r2SCAN meta-GGA run on InAgGeO4 (I-4), (100) surface plane, 10.8 Å film finished: mean distance to the nearest neighbour = 1.867 Å, distance between the film's outermost nuclei = 10.31 Å, shortest distance between two atoms = 1.693 Å
r2SCAN meta-GGA run on BiSnAg2Au2 (I4mm), (100) surface plane, 6.2 Å film (remark: doubtful) finished: work function = 4.22 eV
r2SCAN meta-GGA run on CuCaO2 (Cmcm), (001) surface plane, 7.7 Å film finished: ionization energy = 4.27 eV
DFT (PBEsol) run on In3HfTi12 (Imm2) finished: density of states within about 0.4 eV of the Fermi level = 1.221 states/eV per atom, energy of mixing from Ti3In and Ti3Hf in the P63/mmc structure = 16.52 meV/atom
r2SCAN meta-GGA run on W4Pt5Cu (P4/mmm), (110) surface, 7.7 Å film finished: work function = 4.87 eV
DFT (PBEsol) run on Rh2UGe2 (P4/nmm), (100) surface plane, 4.1 Å film (remark: not the ground state) finished: net moment = 0.33 μB/atom
r2SCAN meta-GGA run on half-Heusler SnAuTm finished: density of states within about 0.4 eV of the Fermi level = 1.706 states/eV per atom, spin polarisation near the Fermi level = -81.52 %, largest spin moment on one atom = 1.633 μB
SevenNet-l3i5 (machine-learned potential) run on YBa2S3 (C2/m) finished: energy of formation = -2.02 eV/atom
DFT (PBEsol) run on In2Ga2S3Se3 (C2) finished: elastic Debye temperature = 235.2 K
r2SCAN+D3(BJ) run on InGaAs2 (Cmmm) (remark: doubtful: it includes the strain energy of another functional's geometry) finished: energy of mixing from InAs and GaAs in the P42/mnm structure = 13.70 meV/atom
HSE06 hybrid DFT run on SrCaAuSi3 (Fmmm) finished: density of states within about 0.4 eV of the Fermi level = 0.143 states/eV per atom
r2SCAN meta-GGA run on Cu2PdHf2 (P4/mbm), (100) surface plane, 13.6 Å film finished: mean distance to the nearest neighbour = 2.561 Å, distance between the film's outermost nuclei = 12.16 Å, shortest distance between two atoms = 2.423 Å
HSE06 hybrid DFT run on Y6MnSn2 (P-62m), (10-10) surface, 14.0 Å film finished: net moment = 0.03 μB/atom
HISS run on Sc4CS3 (I4/mmm), (100) surface, 7.6 Å film finished: work function = 2.57 eV
HISS run on WTe2 (P-6m2), sheet, 2 layers finished: electron affinity = 3.55 eV
r2SCAN meta-GGA run on gamma′-AlNi3, (311) surface plane, 6.4 Å film (remark: doubtful) finished: work function = 4.44 eV